Calculated properties

## CTe₃Zr₅ (space group C2/m), nonmagnetic calculation
r²SCAN results
cell volume per atom: 26.9 Å^3/atom